DFT results

Calculations on a (0001) slab of hexagonal NaS3Y2 (space group P63/mmc) (a different cut) with r2SCAN yield a γ_surf of 0.65 J/m^2.